Calculations on ZrNiCuAl (space group F-43m) (+1.5% biaxial strain in the (001) plane) with EAM (force field) yield a lowest optical phonon at the zone centre (negative if imaginary) of 160.8 cm⁻¹.
With r2SCAN meta-GGA, we obtain for HgBe₄SSe₄ (space group R3m) (remark: without LO-TO splitting) a top optical phonon of 616 cm⁻¹.
With r2SCAN-L, we obtain for Cu3PS4 (space group P-43m) a density of states within about 0.2 eV of the Fermi level of 0.122 states/eV per atom.
With PBEsol+D3(BJ), we obtain for CuAu-ordered Ga₂AsP (space group P4̄m2) an energy of mixing from GaP and GaAs in the F-43m structure of 6.383 meV/atom.
With SG4, we obtain for FrCdCl₃ (space group Pm3̄m) (remark: without LO-TO splitting) a top optical phonon of 220 cm⁻¹.
With M08-SO, we obtain for HfSi3C4 (space group P-4m2) a calculated smallest direct gap of 4.235 eV.
With HSE06 hybrid DFT, we obtain for SrAgZnGe₂ (space group I4̄m2) a volume of 21.1 Å³ per atom.
With r2SCAN meta-GGA, we obtain for BaTaO₃ (space group Cmmm) (constrained to the SrTaO₃ lattice) a resistivity at 300 K of 8.2 μΩ cm.